- Zr(NMe2)4 adsorbed on hydroxylated α-Al2O3(0001), with 15.3 bridging OH per nm², coverage 0.73 per nm², intact: r2SCAN+rVV10 shortest bond from adsorbate Zr to surface O 2.49 Å, shortest hydrogen bond (O-H···N, from the surface's H to the acceptor) 1.76 Å, largest change in Zr-N bond length on adsorption 0.068 Å, largest change in C-N bond length on adsorption 0.013 Å
- ZrCp(NMe2)3 adsorbed on bare anatase TiO2(101), coverage 0.52 per nm², intact: r2SCAN+rVV10 shortest bond from adsorbate Zr to surface O 2.35 Å, shortest bond from adsorbate N to surface Ti 2.08 Å, largest change in Zr-N bond length on adsorption 0.335 Å, largest change in Zr-C bond length on adsorption 0.083 Å, largest change in C-N bond length on adsorption 0.029 Å
- ZrCl4 on the 2×1 Si(100) surface, each dimer half OH- and half H-terminated, with the OH ends all on one side of the row, associative (non-dissociative) adsorption at 0.85 nm⁻²: r2SCAN+rVV10 shortest bond from adsorbate Zr to surface O 2.39 Å, largest change in Zr-Cl bond length on adsorption 0.079 Å
- ZrCp(NMe2)3 adsorbed on hydroxylated hexagonal La2O3(0001), with 10.0 OH per nm², associative (non-dissociative) adsorption at 0.83 nm⁻²: r2SCAN+rVV10 (remark: one of several forms of this termination; the surface is metastable, as it has a lower form) shortest bond from adsorbate Zr to surface O 2.25 Å, shortest hydrogen bond (O-H···N, from the surface's H to the acceptor) 1.77 Å, largest change in Zr-C bond length on adsorption 0.158 Å, largest change in Zr-N bond length on adsorption 0.108 Å, largest change in C-C bond length on adsorption -0.016 Å